Compound  Space group  System  Functional  Remark  Result
monoclinic ZrO₂  P2₁/c, monoclinic  Te_{O}, most stable configuration of each charge state  HSE06 hybrid DFT  not checked against measurements  lowest principal value of the defect elastic dipole, q = +2, Fermi energy at the valence-band maximum (expansion positive) 20.6 eV; intermediate principal value of the force dipole tensor (elastic dipole, positive for dilation of the crystal) in the +2 charge state, EF at the valence band top 22.1 eV; largest eigenvalue of the defect force-dipole tensor at charge +2, with the Fermi level at the valence band edge (positive when the defect expands the lattice) 28.0 eV
polar orthorhombic HfO₂  Pca2₁, orthorhombic  V_{O}, most stable configuration of each charge state  HSE06 hybrid DFT  the supercell may bias an open shell's anisotropy; not checked against measurements  lowest principal value of the defect elastic dipole, q = +1, Fermi energy at the valence-band maximum (expansion positive) -4.3 eV; intermediate principal value of the force dipole tensor (elastic dipole, positive for dilation of the crystal) in the +1 charge state, EF at the valence band top -1.0 eV; largest eigenvalue of the defect force-dipole tensor at charge +1, with the Fermi level at the valence band edge (positive when the defect expands the lattice) 1.2 eV
4H-SiC  P63mc  interstitial H next to interstitial H, in its lowest form at each charge  DD-r2SCAN  not checked against measurements  lowest principal value of the force dipole tensor at defect charge q = 0 (positive when it dilates the crystal) 5.5 eV; intermediate eigenvalue of the elastic dipole tensor in charge state 0 (positive for lattice expansion) 7.2 eV; largest principal value of the elastic dipole tensor in charge state 0 (positive for lattice expansion) 7.2 eV
diamond cubic Si  Fd3̄m, cubic  Wᵢ, most stable configuration of each charge state  r2SCAN meta-GGA  -  lowest principal value of the defect elastic dipole, q = +1, Fermi energy at the valence-band maximum (expansion positive) 2.6 eV; intermediate principal value of the force dipole tensor (elastic dipole, positive for dilation of the crystal) in the +1 charge state, EF at the valence band top 2.9 eV; largest eigenvalue of the defect force-dipole tensor at charge +1, with the Fermi level at the valence band edge (positive when the defect expands the lattice) 2.9 eV
β-Si₃N₄  -  Pᵢ, in the lowest-energy configuration along its migration path  GGA-PBEsol  not checked against measurements  lowest principal value of the defect elastic dipole, q = -1, Fermi energy at the valence-band maximum (expansion positive) 3.4 eV; intermediate principal value of the force dipole tensor (elastic dipole, positive for dilation of the crystal) in the -1 charge state, EF at the valence band top 6.8 eV; largest eigenvalue of the defect force-dipole tensor at charge -1, with the Fermi level at the valence band edge (positive when the defect expands the lattice) 8.5 eV
α-quartz SiO₂  P3₂21, trigonal  Y_{Si}, most stable configuration of each charge state  HSE06 hybrid DFT  not checked against measurements  lowest principal value of the defect elastic dipole, q = -1, Fermi energy at the valence-band maximum (expansion positive) -0.4 eV; intermediate principal value of the force dipole tensor (elastic dipole, positive for dilation of the crystal) in the -1 charge state, EF at the valence band top 5.5 eV; largest eigenvalue of the defect force-dipole tensor at charge -1, with the Fermi level at the valence band edge (positive when the defect expands the lattice) 14.1 eV
bixbyite In₂O₃  -  (Hᵢ–C_{O}) defect complex, most stable configuration of each charge state  DD-r2SCAN  not checked against measurements  lowest principal value of the defect elastic dipole, q = -1, Fermi energy at the valence-band maximum (expansion positive) 7.7 eV; intermediate principal value of the force dipole tensor (elastic dipole, positive for dilation of the crystal) in the -1 charge state, EF at the valence band top 8.8 eV; largest eigenvalue of the defect force-dipole tensor at charge -1, with the Fermi level at the valence band edge (positive when the defect expands the lattice) 10.0 eV
cubic Y₂O₃  Ia3̄, cubic  Si_{Y}, most stable configuration of each charge state  DD-r2SCAN  not checked against measurements  lowest principal value of the defect elastic dipole, q = +1, Fermi energy at the valence-band maximum (expansion positive) -14.3 eV; intermediate principal value of the force dipole tensor (elastic dipole, positive for dilation of the crystal) in the +1 charge state, EF at the valence band top -13.6 eV; largest eigenvalue of the defect force-dipole tensor at charge +1, with the Fermi level at the valence band edge (positive when the defect expands the lattice) -8.7 eV
HfZrO₄  Pc, monoclinic  (C_{O}–Al_{Hf}) defect complex, ordered alloy, ground-state structure in each charge state  HSE06 hybrid DFT  not checked against measurements  lowest principal value of the defect elastic dipole, q = +3, Fermi energy at the valence-band maximum (expansion positive) 2.0 eV; intermediate principal value of the force dipole tensor (elastic dipole, positive for dilation of the crystal) in the +3 charge state, EF at the valence band top 6.9 eV; largest eigenvalue of the defect force-dipole tensor at charge +3, with the Fermi level at the valence band edge (positive when the defect expands the lattice) 10.3 eV
α-MoSi₂  I4/mmm, tetragonal  Si_{Mo}  RPBE  not checked against measurements  P_min, lowest principal value of the elastic dipole tensor Pij (P > 0 for expansion) -1.3 eV; median of the three elastic dipole tensor eigenvalues (positive when the crystal tends to expand) 5.6 eV; elastic dipole tensor, max. principal value (> 0 for expansion) 11.4 eV
theta-Al2O3  C2/m  F on O's site next to a vacancy of O, in its lowest form at each charge  DD-r2SCAN  not checked against measurements  lowest principal value of the defect elastic dipole, q = -1, Fermi energy at the valence-band maximum (expansion positive) -4.6 eV; intermediate principal value of the force dipole tensor (elastic dipole, positive for dilation of the crystal) in the -1 charge state, EF at the valence band top 2.0 eV; largest eigenvalue of the defect force-dipole tensor at charge -1, with the Fermi level at the valence band edge (positive when the defect expands the lattice) 13.4 eV
wurtzite GaN  P6₃mc, hexagonal  Si_{N}, most stable configuration of each charge state  r2SCAN meta-GGA  not checked against measurements  lowest principal value of the defect elastic dipole, q = -1, Fermi energy at the valence-band maximum (expansion positive) 21.3 eV; intermediate principal value of the force dipole tensor (elastic dipole, positive for dilation of the crystal) in the -1 charge state, EF at the valence band top 21.3 eV; largest eigenvalue of the defect force-dipole tensor at charge -1, with the Fermi level at the valence band edge (positive when the defect expands the lattice) 25.6 eV
tetragonal GeO₂  -  Cu_{Ge}, most stable configuration of each charge state  r2SCAN meta-GGA  the supercell may bias an open shell's anisotropy; not checked against measurements  lowest principal value of the defect elastic dipole, q = -1, Fermi energy at the valence-band maximum (expansion positive) 1.5 eV; intermediate principal value of the force dipole tensor (elastic dipole, positive for dilation of the crystal) in the -1 charge state, EF at the valence band top 5.0 eV; largest eigenvalue of the defect force-dipole tensor at charge -1, with the Fermi level at the valence band edge (positive when the defect expands the lattice) 5.3 eV
C  Fd3̄m, cubic  Alᵢ, in the lowest-energy configuration along its migration path  HSE06 hybrid DFT  the same calculation in r2SCAN missed its lab check  lowest principal value of the defect elastic dipole, q = +1, Fermi energy at the valence-band maximum (expansion positive) 22.5 eV; intermediate principal value of the force dipole tensor (elastic dipole, positive for dilation of the crystal) in the +1 charge state, EF at the valence band top 27.5 eV; largest eigenvalue of the defect force-dipole tensor at charge +1, with the Fermi level at the valence band edge (positive when the defect expands the lattice) 81.8 eV
wurtzite BeO  P63mc  vacancy of Be next to a vacancy of O, in its lowest form at each charge  HSE06 hybrid DFT  not checked against measurements  lowest principal value of the defect elastic dipole, q = -2, Fermi energy at the valence-band maximum (expansion positive) -3.8 eV; intermediate principal value of the force dipole tensor (elastic dipole, positive for dilation of the crystal) in the -2 charge state, EF at the valence band top 7.1 eV; largest eigenvalue of the defect force-dipole tensor at charge -2, with the Fermi level at the valence band edge (positive when the defect expands the lattice) 7.1 eV
InGaZnO4  P2/m  Co on Ga's site, with its cations ordered, in its lowest form at each charge  HSE06 hybrid DFT  the supercell may bias an open shell's anisotropy; not checked against measurements  lowest principal value of the defect elastic dipole, q = -1, Fermi energy at the valence-band maximum (expansion positive) -0.2 eV; intermediate principal value of the force dipole tensor (elastic dipole, positive for dilation of the crystal) in the -1 charge state, EF at the valence band top 3.3 eV; largest eigenvalue of the defect force-dipole tensor at charge -1, with the Fermi level at the valence band edge (positive when the defect expands the lattice) 6.2 eV